When monoclinic Li₂Cr₂PaO₇ in Cm, #8 is calculated with r²SCAN+U shifted to the HSE06 gap, the calculated excess of the optical onset over the energy gap is 0.16 eV, the direct absorption onset at α = 10 μm⁻¹ is 2.36 eV, the direct optical absorption coefficient α at λ = 589 nm is 0.16 per μm and the limiting efficiency of a 0.5-micrometre-thick solar cell based on the direct absorption spectrum is 14.8 %. When monoclinic LuRuO₄ in P2₁/c, #14 is calculated with r²SCAN shifted to the HSE06 gap, the calculated excess of the optical onset over the energy gap is 0.05 eV, the direct absorption onset at α = 10 μm⁻¹ is 2.29 eV, the direct optical absorption coefficient α at λ = 589 nm is 2.9 per μm and the limiting efficiency of a 0.5-micrometre-thick solar cell based on the direct absorption spectrum is 23.3 %. We ran r²SCAN shifted to the HSE06 gap on trigonal AcInPuO₆ in P-31c, #163 and found that its calculated excess of the optical onset over the energy gap is 0.02 eV, its direct absorption onset at α = 10 μm⁻¹ is 3.61 eV, its direct optical absorption coefficient α at λ = 589 nm is 0.00 per μm and its limiting efficiency of a 0.5-micrometre-thick solar cell based on the direct absorption spectrum is 6.8 %. When CaScGa in Pnma is calculated with r²SCAN shifted to the HSE06 gap, the calculated excess of the optical onset over the energy gap is 0.11 eV, the direct absorption onset at α = 10 μm⁻¹ is 0.74 eV, the direct optical absorption coefficient α at λ = 589 nm is 72 per μm and the limiting efficiency of a 0.5-micrometre-thick solar cell based on the direct absorption spectrum is 11.0 %.